Within r²SCAN+D3(BJ), disilver sulfide (100) (space group #19) (8.8 Å thick film) is found to have an ionization potential of 5.7 eV.

Within PBEsol0, a sulfur substitutional on chlorine (site 4 of 4) in Cl₇KMo₂O₂ (space group #15) (1/14 substitution) is found to have a calculated widest gap near the Fermi level of 3.141 eV, a calculated gap between filled and empty levels of 3.141 eV, a net spin moment of the cell of 3 μB and a largest spin moment on one atom of 0.455 μB.